Computed values

| compound | symmetry | method | EFG Vzz (Cr) [×10²¹ V/m²] | asymmetry parameter η of the Cr EFG tensor | magnitude of e²qQ/h at the Cr site [MHz] | max. NQR freq. (Cr) [MHz] | EFG Vzz (Ge) [×10²¹ V/m²] | asymmetry parameter η of the Ge EFG tensor |
|---|---|---|---|---|---|---|---|---|
| CrGeSe3 | R-3 | r2SCAN+rVV10 | -0.40 | 0.00 | 1.47 | 0.733 | -7.70 | 0.00 |